Computed values

tungsten sulfoselenide [P-6m2, hexagonal], neutral W-site vacancy (next to 6 Se), cell size N_atoms = 24 | PBE+D3(BJ) | average displacement of first-nearest-neighbor atoms away from the defect site -0.083 angstrom | maximum host-atom displacement 0.084 angstrom
monoclinic hafnia, neutral O-site vacancy (4-fold site), cell size N_atoms = 24 | DFT-PBEsol | average displacement of first-nearest-neighbor atoms away from the defect site -0.003 angstrom | maximum host-atom displacement 0.048 angstrom
In3GaN4 [P3m1], neutral N vacancy (site 4 of 4), 32-atom cell | DFT-PBEsol | average displacement of first-nearest-neighbor atoms away from the defect site -0.071 angstrom | maximum host-atom displacement 0.082 angstrom
WMo3S5Se3 [Cm, monoclinic], neutral Se antisite on the S site (site 4 of 5), cell size N_atoms = 24 | PBE+D3(BJ) | average displacement of first-nearest-neighbor atoms away from the defect site 0.025 angstrom | maximum host-atom displacement 0.027 angstrom